{"formula": "ZnO", "case": "Ag(Zn)-N(O), charge +3, spin 1/2, about Cs symmetry, nucleus: Zn with 3 O at 1.89 to 1.93 Å, 2.82 Å from the atom with the most spin, mean of 2 alike", "xc": "PBEsol on HSE06 geometries", "remark": "the isotropic part lacks core polarization", "isotropic part of the zinc-67 hyperfine coupling [MHz]": 5.78, "axial hyperfine parameter b(⁶⁷Zn) (where A∥ = a + 2b) [MHz]": 1.38}